compound; symmetry; system; method; remark; γ_surf [J/m^2]
NbW2; Cmmm; (100) surface, 8.0 Å film; HSE06; doubtful: it includes the strain energy of another functional's geometry; 3.94
(100)-oriented intermetallic Pt5Ag6 surface; #12; thickness t = 9.1 Å; r2SCAN; -; 1.66